Computed values

binary-encounter-Bethe (BEB) theory on G0W0 levels//ωB97X-D3(BJ) predicts that gaseous Sn(SH) (name: (sulfanyl)tin) (remark: not checked against measurements) has an electron-impact ionisation rate coefficient for Maxwellian electrons at kT = 2 eV of 1.1e-15 m³/s, an electron-impact ionisation rate coefficient for Maxwellian electrons at kT = 3 eV of 6e-15 m³/s, an electron-impact ionisation rate coefficient for Maxwellian electrons at kT = 5 eV of 2.6e-14 m³/s and an electron-impact ionisation rate coefficient for Maxwellian electrons at kT = 10 eV of 9.8e-14 m³/s.
HSE06 gives a pair made of a S dopant on an O site and a Na dopant on a Zn site in zinc oxide (ZnO) (in its lowest form at each charge) (remark: the pair may not be bound; its two charges lie on unlike sites or axes; not checked against measurements) an E(-/+) - E_VBM of 0.94 eV, a shift per unit pressure of the (+1/-1) defect level measured from the valence band edge, E_T − E_V of -10 meV/GPa and a pressure derivative of the (+1/-1) level depth below the conduction-band minimum of 26 meV/GPa.